Compound, Symmetry, System, Functional, Remark, Result
short-circuited W(110)/Pca2_1-Hf0.5Zr0.5O2(001)/W(110) heterostructure, -, "8 cation planes thick, ordered alloy, at -1% biaxial strain, bcc W strained to fit the film, abrupt single-domain model, polarization counted from cubic fluorite", RPBE on r²SCAN+rVV10 geometries, not checked against measurements, electric field in the film perpendicular to the interfaces (positive in the polarisation direction) 2.1 MV/cm
diamond-cubic Ge, Fd-3m, "interstitial Mn, at the measured lattice, charge +2, spin 5/2, about Td symmetry, nucleus: Mn with 10 Ge at 2.57 to 2.88 Å, part of the defect and with the most spin", r²SCAN on HSE06 geometries, "transition-metal guests' couplings missed their lab check; the orbital term is left out, and may be large", isotropic ⁵⁵Mn HFC a_iso -41.2 MHz; ⁵⁵Mn anisotropic hyperfine coupling b (A∥ = a + 2b) 0.00 MHz